Computed values

tetragonal Cu2MgSiTe4 in I-42m by LDA → V/N 26.6 A^3/atom
AgBF4 in Cmcm by HSE → computed bandgap energy 5.33 eV
monoclinic PtHf2Se3STe2 in Cm, (001) in-plane biaxial strain of +3%, no out-of-plane cell relaxation by rVV10 → wavenumber of the lowest-lying optical phonon at the Brillouin zone centre (negative if imaginary) 41.35 1/cm
tetragonal ordered Mg0.5Hg0.5Te in I-42d by r²SCAN → CBM effective mass 0.12 m_0